Calculated properties

Cl-terminated (-111) surface of monoclinic HfO2 with 9.2 Cl atoms per nm², ligand transfer Cl* + Zn(CH3)2 → CH3* + ZnCl(CH3), which hands CH3 to a top Hf atom (originally bonded to 4 O and 3 Cl), 1.31 nm² supercell
functional: r²SCAN+rVV10
remark: this method missed its lab check on barriers; includes the strain of a crowded layer; the product has a lower form
overall barrier (largest rise from any state to a later one, desorption included): 1.84 eV

bare Mo(110) surface, Cl atom (in Cl3OW; bonded to W) of reacted WOCl4 (split into Cl3OW (on Mo) and Cl (on Mo)), coverage 0.89 × 10¹⁴ cm⁻²
functional: RPBE ΔSCF on r²SCAN+rVV10 geometries
remark: not checked against measurements; other products may be lower
core-level Cl 2p3/2 binding-energy shift (relative to Cl bonded to W in gaseous WOCl4, after adding the adsorbate-free surface's work function): -2.86 eV

4H-silicon carbide, Ru(C), 4H polytype, quasi-cubic C site, charge q = 0, defect density 1 × 10²⁰ cm⁻³
functional: HSE06 (partly with r²SCAN force constants) + T-matrix and Boltzmann transport
remark: the same calculation in r2SCAN missed its lab check; from a small supercell, whose images affect the defect strongly; rough, as it relaxed to another structure than r2SCAN's; that move may be an artifact of one k-point
mean phonon-defect scattering rate from the force-constant change alone (2 THz): 0.19 ns⁻¹
mean phonon-defect scattering rate from the force-constant change alone (3 THz): 1.1 ns⁻¹
mean phonon-defect scattering rate from the force-constant change alone (4 THz): 6.6 ns⁻¹
mean phonon-defect scattering rate from the force-constant change alone (6 THz): 72 ns⁻¹
mean phonon-defect scattering rate from the force-constant change alone (8 THz): 130 ns⁻¹
mean phonon-defect scattering rate from the force-constant change alone (12 THz): 140 ns⁻¹

hfac adsorbed on Ir(100), hfac: hexafluoroacetylacetonate
functional: rev-vdW-DF2
shortest bond from adsorbate O to surface Ir: 2.00 Å
shortest bond from adsorbate C to surface Ir: 2.13 Å
O-C bond length within the adsorbate: 1.35 Å
longest C-C bond length within the adsorbate: 1.54 Å
C-F bond length within the adsorbate: 1.35 Å

La/P co-doped tetragonal Hf0.5Zr0.5O2 (P42/nmc) with 3.12% La and 3.12% P on the cation sites, zero stress, one Hf15Zr15LaPO64 special quasirandom structure (SQS)
functional: DFT-PBEsol
remark: not checked against measurements; the tetragonal cell is distorted, and is tetragonal only on average
mean optical permittivity: 5.27

organosilicate glass (SiCOH) with CH2 as a quarter of its bridges (modelled as Si32C16O48H32), reaction Si-C + H2S → Si-SH + H-C of one molecule with one Si-C bond, at one 1.86 Å bond picked as typical, with the attacked Si bonded to 2 O and 2 C, and the leaving C to 2 H and 2 Si at angles of 107°, 110° and 115° to the bond
functional: transition-state theory on r²SCAN+rVV10
remark: not checked against measurements; the glass is a bond-switching model; no tunnelling or back reaction
log10 of the prefactor in s⁻¹ (including the zero-point term, 900 °C): 11.7

Te diffusion along the Σ5 (310)[001] symmetric tilt grain boundary in fcc Rh
functional: DFT-PBEsol
remark: the same calculation in r2SCAN missed its lab check
activation energy including any defect formation (along [1-30]): 1.93 eV

Mg/Nb co-doped tetragonal HfO2 (P42/nmc) with 6.25% Mg and 12.5% Nb on the cation sites, zero stress, one Hf26Nb4Mg2O64 special quasirandom structure (SQS)
functional: r²SCAN+rVV10
remark: not checked against measurements; the tetragonal cell is distorted, and is tetragonal only on average
shortest edge of the pseudocubic cell: 5.026 Å
middle edge of the pseudocubic cell: 5.047 Å
longest edge of the pseudocubic cell: 5.179 Å

amorphous In-Ga oxide (In:Ga = 2:1), In atom (bonded to 6 O; 3.82 Å from the defect) at interstitial H (charge +1; as a hydroxyl; nearest metals In at 2.5 Å, In at 2.7 Å, Ga at 2.7 Å, In at 2.7 Å and In at 2.9 Å)
functional: HSE06 on r²SCAN geometries
remark: such values missed their lab check, which had only other elements; a learned potential made the glass
quadrupole coupling C_Q of ¹¹⁵In: 149 MHz

InGaZnO4 quenched into the amorphous state at 270 K ps⁻¹, O atom (neighbours Ga at 1.84 Å (which has 4 O), Ga at 1.91 Å (4 O), Zn at 2.00 Å (4 O); 3.77 Å from the defect) at an O vacancy holding one H (charge 0; as H on metal; the missing O was bonded to 1 In, 1 Ga and 1 Zn; nearest metals Ga at 1.3 Å, Zn at 2.2 Å, In at 2.3 Å, In at 3.1 Å and Ga at 3.5 Å)
functional: HSE06 on r²SCAN geometries
remark: not checked against measurements; a learned potential made the glass; it may ionize in a larger cell; this form is never the stable one in HSE06
isotropic ¹⁷O hyperfine coupling: -43.4 MHz
principal ¹⁷O hyperfine value (smallest in size): -37.8 MHz
principal ¹⁷O hyperfine value (middle in size): -37.8 MHz
principal ¹⁷O hyperfine value (largest in size): -54.6 MHz

Ge(GeH3)(SiH3)2-H + HF (Ge-H cleavage in water, SiGe cluster model), adduct-free direct pathway, 1 M etchant, 3 added explicit waters
functional: ωB97M-V/C-PCM//B3LYP-D4
remark: this method missed its lab check; ωB97M-V's barriers for Ge and SiGe are far above those from measured etch rates
Gibbs energy barrier at 25 °C (largest rise from the reactants or any minimum reached first): 171.8 kJ/mol
log10 of the Eyring rate per bond in s⁻¹ (25 °C, 1 mol/L of etchant): -17.3

the reaction Pt(CH3)2(CO)2* → Pt(CH3)(CO)2* + CH3* on Si-terminated PtSi(011) (axes b < a < c) precovered with 5.7 I per nm², 1.58 nm² cell
functional: harmonic transition-state theory on r²SCAN+rVV10//rev-vdW-DF2
remark: the same calculation in rev-vdW-DF2 missed its lab check on clean surfaces' barriers; the surface itself rearranges; the layer rearranges into a higher form than its reference, and a lower one may exist; may be too fast, as any rise to the separated fragments isn't counted
log10 of the forward rate constant in s⁻¹ (200 °C): -7.5
log10 of the forward rate constant in s⁻¹ (300 °C): -4.2
log10 of the forward rate constant in s⁻¹ (400 °C): -1.9
log10 of the reaction probability per collision from the gas (300 °C, if the layer doesn't block it): -17.1

gas-phase ion-pair formation e⁻ + BCl2(NEt2) → BCl(NEt2)⁺ + Cl⁻ + e⁻
functional: CCSD(T)//ωB97X-D3(BJ)
remark: not checked against measurements
thermochemical threshold energy at 0 K: 7.79 eV

In-Ga-Zn oxide (amorphous, 1:4:1 metal atomic ratio), Zn atom (neighbours O at 1.95, 1.97, 2.03 and 2.07 Å; nearest metal Zn at 2.93 Å; 5.41 Å from the defect) at an O vacancy holding one H (charge 0; as H on metal; the missing O was bonded to 1 In and 2 Ga; nearest metals Ga at 1.7 Å, In at 2.2 Å, Ga at 2.9 Å, Ga at 3.2 Å and Ga at 3.6 Å)
functional: LAK on r²SCAN geometries
remark: not checked against measurements; a learned potential made the glass; it may ionize in a larger cell; the isotropic part lacks core polarization; this form is never the stable one in HSE06
isotropic ⁶⁷Zn hyperfine coupling: 23.4 MHz
principal ⁶⁷Zn hyperfine value (smallest in size): 20.7 MHz
principal ⁶⁷Zn hyperfine value (middle in size): 22.0 MHz
principal ⁶⁷Zn hyperfine value (largest in size): 27.5 MHz

α-cristobalite SiO2(101) with 4.9 single silanols per nm², reaction O-SiH2(NEt2)* + OH → O-SiH(NEt2)(OH)* + H (ligand's substitution by a radical; following O-H* + SiH2(NEt2)2 → O-SiH2(NEt2)* + HNEt2; the grafted Si is bonded to one O of the surface), 1.63 nm² cell
functional: ωB97M-V//r²SCAN+rVV10 with a CCSD(T) cluster correction
remark: not checked against measurements; an electron probably moves on adsorption; the surface has already gained unpaired spins
adsorption energy before reaction (negative if bound): -2.13 eV

a single Ni adatom on bare CoSi2(111), ending in a Si-Co-Si trilayer
functional: r²SCAN+rVV10
remark: this method missed its lab check on barriers
hopping diffusion barrier in the easiest direction: 1.882 eV